At the rev-vdW-DF2 level, BPS4 (I222) shows a magnetic moment of 0.00 μB per atom.
According to r²SCAN+rVV10, orthorhombic Cs2AgBi (Cmcm, No. 63) has a magnetic moment of 0.00 μB per atom.
At the r2SCAN level, CsGaH3 (C2/m) shows a magnetic moment of 0.00 μB per atom.
According to PBEsol, trigonal Zr2B (P-3m1, No. 164) has a magnetic moment of 0.00 μB per atom.
At the r²SCAN+rVV10 level, rhombohedral AlGeSe (R-3m, No. 166) shows a magnetic moment of 0.00 μB per atom.
At the r2SCAN level, orthorhombic BaCo2Ge2O7 (Pnma, No. 62) shows a magnetic moment of 0.00 μB per atom.
According to r2SCAN, HCl (Cmc21) has a magnetic moment of 0.00 μB per atom.
According to HSE06, GaAlN2 (P3m1) has a magnetic moment of 0.00 μB per atom.
At the r2SCAN level, Ho2InGe2 (P4/mbm) (remark: 4f moments left out) shows a magnetic moment of 0.00 μB per atom.
According to r²SCAN+rVV10, hexagonal ThRuBe (P-6m2, No. 187) has a magnetic moment of 0.00 μB per atom.
At the r2SCAN level, tetragonal CaSO4 (I41/amd, No. 141) shows a magnetic moment of 0.00 μB per atom.
According to r²SCAN+rVV10, elpasolite Cs2NaLaCl6 (Fm-3m, No. 225) has a magnetic moment of 0.00 μB per atom.